Computed values

| Crystal | System | Method | Remark | Initial-state O 1s core-level shift (CLS) from the mean O binding energy in the defect-free film [eV] | O 1s BE shift (initial state only, same atom, defective minus pristine) [eV] |
|---|---|---|---|---|---|
| amorphous mixed oxide of indium, gallium and zinc in the atomic proportions 1:3:6 | O atom (bonded to 4 Zn; 3.09 Å from the defect) at interstitial H (charge +1; as a hydroxyl; nearest metals Zn at 2.4 Å, Zn at 2.4 Å, Zn at 2.5 Å, Ga at 2.6 Å and Zn at 2.6 Å) | r2SCAN | not checked against measurements; a learned potential made the glass; without the cell's charged background, about 0.2 eV higher per unit of positive charge; with the core hole its sign may differ | -0.20 | -0.04 |
| InGaZnO₄ (amorphous, quench rate = 3 K/ps) | O atom (neighbours Zn at 1.97 Å (which has 4 O), In at 2.15 Å (5 O), In at 2.18 Å (3 O), Zn at 2.27 Å (5 O); 3.51 Å from the defect) at an O vacancy holding one H (charge -1; as H on metal; the missing O was bonded to 1 In, 1 Ga and 1 Zn; nearest metals Ga at 1.6 Å, In at 1.9 Å, Zn at 1.9 Å, Ga at 3.2 Å and In at 3.5 Å) | r2SCAN | not checked against measurements; a learned potential made the glass; metals trap two of the electrons, and in HSE06 such forms are almost never as stable as charge +1; includes a lasting rearrangement of the glass; without the cell's charged background, about 0.2 eV higher per unit of positive charge; with the core hole its sign may differ | -0.20 | -0.47 |
| amorphous In-Ga oxide (In:Ga = 2:1) | O atom (bonded to 2 In and 1 Ga; 2.55 Å from the defect) at an O vacancy (charge 0; the missing O was bonded to 2 In and 2 Ga; nearest metals In at 1.7 Å, Ga at 1.7 Å, In at 2.1 Å, Ga at 2.9 Å and Ga at 3.6 Å) | r2SCAN | not checked against measurements; a learned potential made the glass; includes a lasting rearrangement of the glass; with the core hole its sign may differ | -0.27 | -0.15 |
| non-crystalline In-Zn oxide of metal composition In:Zn = 2:1 | O atom (bonded to 4 In; 3.79 Å from the defect) at interstitial H (charge +1; as a hydroxyl; nearest metals In at 2.6 Å, In at 2.6 Å, In at 2.6 Å, In at 2.7 Å and Zn at 2.8 Å) | r2SCAN | not checked against measurements; a learned potential made the glass; includes a lasting rearrangement of the glass; without the cell's charged background, about 0.2 eV higher per unit of positive charge; with the core hole its sign may differ | 0.16 | 0.02 |
| non-crystalline Ga-Zn oxide of metal composition Ga:Zn = 5:1 | O atom (bonded to 2 Ga and 2 Zn; 3.97 Å from the defect) at an O vacancy holding one H (charge +1; as H on metal; the missing O was bonded to 3 Ga; nearest metals Ga at 1.6 Å, Ga at 2.0 Å, Ga at 3.0 Å, Ga at 3.1 Å and Zn at 3.3 Å) | r2SCAN | not checked against measurements; a learned potential made the glass; includes a lasting rearrangement of the glass; without the cell's charged background, about 0.2 eV higher per unit of positive charge; with the core hole its sign may differ | 0.57 | 0.46 |
| amorphous mixed oxide of indium, gallium and zinc in the atomic proportions 1:1:2 | O atom (bonded to 1 Ga and 3 Zn; 3.14 Å from the defect) at interstitial H (charge -1; as a hydroxyl; nearest metals Zn at 2.4 Å, Zn at 2.5 Å, Zn at 2.5 Å, Ga at 2.5 Å and Zn at 2.9 Å) | r2SCAN | not checked against measurements; a learned potential made the glass; it may ionize in a larger cell; metals trap two of the electrons, and in HSE06 such forms are almost never as stable as charge +1; without the cell's charged background, about 0.2 eV higher per unit of positive charge; with the core hole its sign may differ | 0.26 | -0.43 |
| non-crystalline In-Ga oxide of metal composition In:Ga = 1:2 | O atom (bonded to 1 In and 2 Ga; 2.58 Å from the defect) at interstitial H (charge -1; as H on metal; nearest metals In at 1.8 Å, In at 2.0 Å, Ga at 2.7 Å, Ga at 2.9 Å and Ga at 3.0 Å) | r2SCAN | not checked against measurements; a learned potential made the glass; usually not the lowest form at this charge; without the cell's charged background, about 0.2 eV higher per unit of positive charge; with the core hole its sign may differ | -0.33 | -0.54 |
| amorphous mixed oxide of indium, gallium and zinc in the atomic proportions 2:1:2 | O atom (bonded to 2 In and 1 Zn; 2.82 Å from the defect) at interstitial H (charge -1; as a hydroxyl; nearest metals In at 2.6 Å, Zn at 2.6 Å, Zn at 2.6 Å, In at 2.7 Å and In at 2.8 Å) | r2SCAN | not checked against measurements; a learned potential made the glass; it may ionize in a larger cell; metals trap two of the electrons, and in HSE06 such forms are almost never as stable as charge +1; without the cell's charged background, about 0.2 eV higher per unit of positive charge; with the core hole its sign may differ | -0.34 | -0.17 |
| amorphous-phase Ga₂O₃ | O atom (bonded to 3 Ga; 3.41 Å from the defect) at an O vacancy (charge +2; the missing O was bonded to 3 Ga; nearest metals Ga at 2.4 Å, Ga at 2.5 Å, Ga at 2.7 Å, Ga at 3.1 Å and Ga at 3.7 Å) | r2SCAN | not checked against measurements; a learned potential made the glass; includes a lasting rearrangement of the glass; without the cell's charged background, about 0.2 eV higher per unit of positive charge; with the core hole its sign may differ | -0.46 | -0.27 |
| non-crystalline In-Zn oxide of metal composition In:Zn = 1:2 | O atom (bonded to 1 In and 2 Zn; to 2 In and 2 Zn without the defect; 1.78 Å from the defect) at an O vacancy holding two H (charge +2; as one H on metal and a hydroxyl; the missing O was bonded to 2 In and 1 Zn; nearest metals Zn at 1.9 Å, In at 2.0 Å, In at 2.0 Å, In at 3.2 Å and Zn at 3.9 Å) | r2SCAN | not checked against measurements; a learned potential made the glass; without the cell's charged background, about 0.2 eV higher per unit of positive charge; with the core hole its sign may differ | -0.12 | -0.22 |
| non-crystalline In-Zn oxide of metal composition In:Zn = 1:3 | O atom (bonded to 1 In and 4 Zn; 2.13 Å from the defect) at interstitial H (charge +1; as a hydroxyl; nearest metals Zn at 2.4 Å, In at 2.5 Å, Zn at 2.5 Å, In at 2.6 Å and Zn at 3.0 Å) | r2SCAN | not checked against measurements; a learned potential made the glass; without the cell's charged background, about 0.2 eV higher per unit of positive charge; with the core hole its sign may differ | 0.04 | -0.07 |
| amorphous mixed oxide of indium, gallium and zinc in the atomic proportions 1:4:1 | O atom (bonded to 2 Ga and 2 Zn; to 3 Ga without the defect; 1.74 Å from the defect) at an O vacancy (charge +2; the missing O was bonded to 1 In, 1 Ga and 1 Zn; nearest metals Ga at 2.0 Å, Zn at 2.3 Å, In at 2.8 Å, Ga at 3.1 Å and Zn at 3.1 Å) | r2SCAN | not checked against measurements; a learned potential made the glass; includes a lasting rearrangement of the glass; without the cell's charged background, about 0.2 eV higher per unit of positive charge; with the core hole its sign may differ | -0.57 | -0.54 |
| amorphous mixed oxide of indium, gallium and zinc in the atomic proportions 3:1:1 | O atom (bonded to 3 In; 2.87 Å from the defect) at an O vacancy holding two H (charge 0; as two H on metals; the missing O was bonded to 1 In and 2 Ga; nearest metals Ga at 2.0 Å, Ga at 2.2 Å, In at 2.7 Å, In at 3.4 Å and In at 3.6 Å) | r2SCAN | not checked against measurements; a learned potential made the glass; with the core hole its sign may differ | -0.38 | -0.18 |
| non-crystalline In-Zn oxide of metal composition In:Zn = 1:5 | O atom (bonded to 4 Zn; 2.60 Å from the defect) at interstitial H (charge -1; as H on metal; nearest metals Zn at 1.7 Å, In at 1.9 Å, Zn at 2.7 Å, Zn at 2.8 Å and Zn at 3.0 Å) | r2SCAN | not checked against measurements; a learned potential made the glass; usually not the lowest form at this charge; includes a lasting rearrangement of the glass; without the cell's charged background, about 0.2 eV higher per unit of positive charge; with the core hole its sign may differ | -0.15 | -0.03 |
| amorphous mixed oxide of indium, gallium and zinc in the atomic proportions 1:2:1 | O atom (bonded to 1 In, 1 Ga and 1 Zn; 3.04 Å from the defect) at an O vacancy holding one H (charge +1; as H on metal; the missing O was bonded to 1 In and 2 Ga; nearest metals Ga at 1.9 Å, In at 2.1 Å, Ga at 2.4 Å, Zn at 2.8 Å and In at 3.6 Å) | r2SCAN | not checked against measurements; a learned potential made the glass; without the cell's charged background, about 0.2 eV higher per unit of positive charge; with the core hole its sign may differ | 0.13 | 0.53 |
| amorphous mixed oxide of indium, gallium and zinc in the atomic proportions 2:1:3 | O atom (bonded to 2 In and 2 Zn; 2.88 Å from the defect) at an O vacancy holding one H (charge -1; as H on metal; the missing O was bonded to 1 In, 1 Ga and 1 Zn; nearest metals Zn at 1.7 Å, Ga at 1.7 Å, In at 2.3 Å, In at 2.8 Å and Zn at 3.2 Å) | r2SCAN | not checked against measurements; a learned potential made the glass; it may ionize in a larger cell; metals trap two of the electrons, and in HSE06 such forms are almost never as stable as charge +1; without the cell's charged background, about 0.2 eV higher per unit of positive charge; with the core hole its sign may differ | -0.12 | -0.28 |
| amorphous mixed oxide of indium, gallium and zinc in the atomic proportions 2:3:1 | O atom (bonded to 1 In, 1 Ga and 1 Zn; 3.49 Å from the defect) at interstitial H (charge -1; as H on metal; nearest metals Ga at 1.6 Å, Ga at 2.3 Å, Ga at 2.5 Å, Ga at 2.7 Å and Ga at 3.0 Å) | r2SCAN | not checked against measurements; a learned potential made the glass; usually not the lowest form at this charge; without the cell's charged background, about 0.2 eV higher per unit of positive charge; with the core hole its sign may differ | -0.77 | 0.02 |
| non-crystalline In-Ga oxide of metal composition In:Ga = 1:5 | O atom (bonded to 1 In and 2 Ga; 3.13 Å from the defect) at interstitial H (charge -1; as a hydroxyl; nearest metals Ga at 2.5 Å, In at 2.7 Å, Ga at 2.7 Å, Ga at 2.9 Å and Ga at 2.9 Å) | r2SCAN | not checked against measurements; a learned potential made the glass; metals trap two of the electrons, and in HSE06 such forms are almost never as stable as charge +1; without the cell's charged background, about 0.2 eV higher per unit of positive charge; with the core hole its sign may differ | 0.06 | -0.01 |
| non-crystalline In-Ga oxide of metal composition In:Ga = 1:1 | O atom (bonded to 1 In and 2 Ga; 3.27 Å from the defect) at an O vacancy (charge +2; the missing O was bonded to 2 In and 1 Ga; nearest metals In at 2.1 Å, In at 2.7 Å, Ga at 3.0 Å, Ga at 3.0 Å and Ga at 3.2 Å) | r2SCAN | not checked against measurements; a learned potential made the glass; includes a lasting rearrangement of the glass; without the cell's charged background, about 0.2 eV higher per unit of positive charge; with the core hole its sign may differ | 0.42 | -0.11 |
| non-crystalline Ga-Zn oxide of metal composition Ga:Zn = 1:1 | O atom (bonded to 1 Ga and 2 Zn; 3.65 Å from the defect) at interstitial H (charge +1; as a hydroxyl; nearest metals Zn at 2.3 Å, Ga at 2.6 Å, Ga at 2.6 Å, Zn at 2.6 Å and Zn at 2.7 Å) | r2SCAN | not checked against measurements; a learned potential made the glass; without the cell's charged background, about 0.2 eV higher per unit of positive charge; with the core hole its sign may differ | -0.27 | 0.10 |
| amorphous mixed oxide of indium, gallium and zinc in the atomic proportions 3:2:1 | O atom (bonded to 2 In and 1 Ga; 2.82 Å from the defect) at interstitial H (charge -1; as H on metal; nearest metals Ga at 1.6 Å, Zn at 1.8 Å, Ga at 2.9 Å, Ga at 3.2 Å and In at 3.4 Å) | r2SCAN | not checked against measurements; a learned potential made the glass; usually not the lowest form at this charge; without the cell's charged background, about 0.2 eV higher per unit of positive charge; with the core hole its sign may differ | -0.39 | -0.13 |
| amorphous mixed oxide of indium, gallium and zinc in the atomic proportions 4:1:1 | O atom (bonded to 3 In; 2.15 Å from the defect) at interstitial H (charge -1; as a hydroxyl; nearest metals In at 2.6 Å, In at 2.7 Å, In at 2.8 Å, Zn at 3.2 Å and In at 3.2 Å) | r2SCAN | not checked against measurements; a learned potential made the glass; it may ionize in a larger cell; metals trap two of the electrons, and in HSE06 such forms are almost never as stable as charge +1; without the cell's charged background, about 0.2 eV higher per unit of positive charge; with the core hole its sign may differ | -0.73 | 0.00 |
| non-crystalline Ga-Zn oxide of metal composition Ga:Zn = 1:2 | O atom (bonded to 2 Ga and 1 Zn; 2.82 Å from the defect) at interstitial H (charge -1; as H on metal; nearest metals Zn at 1.7 Å, Ga at 1.7 Å, Ga at 2.7 Å, Zn at 2.8 Å and Zn at 3.1 Å) | r2SCAN | not checked against measurements; a learned potential made the glass; usually not the lowest form at this charge; without the cell's charged background, about 0.2 eV higher per unit of positive charge; with the core hole its sign may differ | -0.17 | -0.18 |
| non-crystalline Ga-Zn oxide of metal composition Ga:Zn = 2:1 | O atom (bonded to 2 Ga and 2 Zn; to 2 Ga and 1 Zn without the defect; 2.59 Å from the defect) at an O vacancy (charge 0; the missing O was bonded to 2 Ga and 1 Zn; nearest metals Ga at 1.4 Å, Ga at 1.6 Å, Zn at 2.4 Å, Ga at 3.1 Å and Ga at 3.3 Å) | r2SCAN | not checked against measurements; a learned potential made the glass; with the core hole its sign may differ | 0.73 | 0.31 |